Calculated properties

DFT-LDA run on ordered Sc0.5Al0.5N [P4/mmm, No. 123], (110)-oriented surface, t_film = 4.3 Å (remark: doubtful: it includes the strain energy of another functional's geometry) finished: surface energy = 1.56 J/m²
r2SCAN meta-GGA run on Ta2NbGe4Si2, (001) film, about 13 Å thick (on the ordered crystal's own axes) finished: work function = 4.37 eV
r2SCAN meta-GGA run on sphalerite-type CdTe, cadmium-site lithium, 1 in every 16 substituted finished: calculated widest gap near the Fermi level = 1.334 eV, calculated gap between filled and empty levels = 0.000 eV; vs observed: undoped CdTe (β, F-43m): band gap = 1.44 eV (300 K)
r2SCAN meta-GGA run on GeSn4SiN8 [Pm, No. 6] (remark: doubtful: it includes the strain energy of another functional's geometry) finished: energy of mixing from GeSi5N8 and GeSn5N8 in the Pm structure = 37.26 meV/atom
DFT (PBE) run on YGaO3 [R-3c, No. 167] finished: volume = 11.4 Å³ per atom
DFT-LDA run on In3AlAs2PSb [Amm2] finished: volume = 27.2 Å³ per atom
DFT (PBEsol) run on MoWC [P3m1, No. 156], neutral tungsten self-interstitial, 27 atoms per supercell finished: largest shift of a host atom = 2.177 Å
optB88-vdW run on SnSi2Ge3 [P1], In substituting for Sn (site 2 of 2), 1 in 4 (remark: doubtful: it includes the strain energy of another functional's geometry) finished: substitution energy = 0.34 eV